{"formula": "β-Si3N4(0001) terminated with 6.0 NH2 and 6.0 NH groups per nm²", "case": "reaction Ta-N-H* + BCl3 → Ta-N-BCl2* + HCl (next cycle's ligand exchange; following N-H* + TaCl5 → N-TaCl4* + HCl and then N-TaCl4* + NH3 → N-TaCl3(NH2)* + HCl and then N-TaCl3(NH2)* + NH3 → N-TaCl2(NH2)2* + HCl and then N-TaCl2(NH2)2* + NH3 → N-TaCl(NH2)3* + HCl and then N-TaCl(NH2)3* + NH3 → N-Ta(NH2)4* + HCl; the grafted Ta is bonded to one NH of the surface), simulation box cross-sectional area: 1.50 nm2", "xc": "transition-state theory on rev-vdW-DF2//r2SCAN+rVV10", "remark": "r2SCAN+rVV10 missed its lab check on barriers; the products lie above the transition state", "log10 of the rate constant of crossing the barrier in s⁻¹ (from the adsorbed state, 100 °C)": 1.2, "log10 of the rate constant of crossing the barrier in s⁻¹ (from the adsorbed state, 200 °C)": 3.6, "log10 of the rate constant of crossing the barrier in s⁻¹ (from the adsorbed state, 300 °C)": 5.2, "log10 of the rate constant of crossing the barrier in s⁻¹ (from the adsorbed state, 400 °C)": 6.3}